First-principles data

KCuCl2 (R-3m), biaxial ε∥ = +2%, (0001) plane | PBEsol | strain energy Es: 0.620 meV per atom | mean in-plane stress (negative in compression): 0.185 GPa
ordered Na0.5Li0.5BeSb (P-3m1), [11-20] axis strained by +3.6%, remaining dimensions unchanged | PBEsol | strain energy Es: 8.775 meV per atom | uniaxial normal stress (compression negative): 3.830 GPa